First-principles data

## a free-standing (110) film of 6 cation layers cut from tetragonal (P42/nmc) Hf0.5Zr0.5O2, indexed on a 3.6 × 3.6 × 5.2 Å cell, Hf and Zr in alternate planes, 2×1 cell, bare, held to its symmetry
one-shot HSE06 on r²SCAN+rVV10 orbitals and geometries results
remark: not checked against measurements; keeps its phase only while its symmetry is held
surface energy (mean of both faces): 1.8 J/m^2
E_rel (reference: bulk monoclinic P21/c): 619.6 meV per cation

## a free-standing (111) film of 5 cation layers cut from polar orthorhombic (Pca21) ZrO2, polar axis c, with 1 H2O taken up on each face and 1 × (H⁺ taken off on the positive face and H⁺ added on the negative face) per 46 Å² cell
PBEsol on r²SCAN+rVV10 geometries results
remark: not checked against measurements
surface energy (mean of both faces, relative to the crystal and free H2O at 0 K): 0.7 J/m^2
relative energy (references: bulk monoclinic P21/c and free H2O, 0 K): 254.6 meV per cation
energy of the uncleaved crystal above the bulk monoclinic phase (space group P21/c): 52.3 meV per cation
H2O adsorption energy per cell relative to the bare film (negative = favorable): -3.328 eV

## freestanding (010)-oriented HfO2 thin film 6 cation layers thick, cut from the ferroelectric orthorhombic Pca2_1 phase, polar axis: c, biaxial strain: -3%, adsorbates: none
HSE06 on r²SCAN+rVV10 geometries results
remark: not checked against measurements
surface energy (mean of both faces, relative to the equally strained crystal): 1.9 J/m^2
total energy minus that of the strain-free bulk P21/c structure: 649.4 meV per cation
ΔE_bulk of the parent crystal at the same strain vs. the strain-free m-phase (P21/c): 162.9 meV per cation
unsigned vacuum potential jump ΔV_vac between opposite faces: 0.00 eV

## a free-standing (112) film of 6 cation layers cut from anatase (I41/amd) TiO2, with 1 × (3 O replaced by 2 N) on each face per 29 Å² cell
HSE06 on r²SCAN+rVV10 geometries results
remark: not checked against measurements
surface energy (mean of both faces, relative to the crystal and free NH3 and H2O at 0 K): 3.6 J/m^2
total energy change from the clean film per replacement of 3 O by 2 N, with NH3 uptake and H2O release (exothermic if negative): 5.003 eV
unsigned vacuum potential jump ΔV_vac between opposite faces: 0.00 eV
ionisation potential shift relative to the clean slab (measured from the bulk valence band maximum, averaged over the two faces): -1.16 eV